Within r²SCAN, a (0 0 1)-oriented surface of Sn₂HgBi₂ [P1̄] (thickness t = 23.0 Å) is found to have a specific surface energy of 0.44 J/m2.

A (3 1 1)-oriented surface of fluorite-type AuIn₂ (thickness t = 5.9 Å) was studied in HSE (remark: doubtful: it includes the strain energy of another functional's geometry), where its specific surface energy equals 0.79 J/m2.

Within GGA-PBEsol, a (1 1 0)-oriented surface of V₂Sn [I4/mmm] (thickness t = 4.6 Å) is found to have a specific surface energy of 1.55 J/m2.

Within r²SCAN+rVV10, a (0 1 0)-oriented surface of In₃AsS₃ [Cm] (thickness t = 4.0 Å) is found to have a specific surface energy of 0.41 J/m2.